Calculated properties

## RbNaPb2Cl6 (space group P4/mmm)
DFT-LDA results
unit-cell parameter a: 5.488 Å
c-axis lattice parameter: 11.01 Å
mass density: 3.684 g/cm^3
avg. NN distance rNN: 2.970 Å
smallest first-neighbour distance of chlorine: 2.743 Å
largest Cl–ligand distance in the first coordination shell: 2.761 Å

## Y2Ga3N5 (space group I4/mmm)
DFT (PBE) results
formation enthalpy: -0.63 eV/atom

## ordered AlP0.75As0.25 (space group R3m), uniaxially strained by -0.5% along [11-20]
WC results
computed minimum direct energy gap: 2.063 eV

## NbMoIr3Co3 (space group Pm)
DFT (PBE) results
density of states within about 0.2 eV of the Fermi energy: 0.721 states/eV per atom
DOS spin polarization near EF: 13.15 %
max. atomic spin moment ms: 0.662 μ_B

## InAl2AsSb2 (space group P3m1), on the lattice of GaAl2AsSb2
MS2 results
computed band gap Eg: 0.36 eV

## HfWO5 (space group Pmn21), uniaxially strained by -1% along [001]
DFT (PBE) results
electron effective mass: 0.79 mₑ

## YSc2In3N6 (space group C2/m), (010)-plane biaxial strain: +1.5%, cell clamped out of plane
revTPSS results
remark: doubtful
mh* (harmonic average over directions): 0.566 mₑ

## Zn3SeTe2 (space group Cmc21)
PBE+D3 results
cell volume per atom: 27.2 Å^3/atom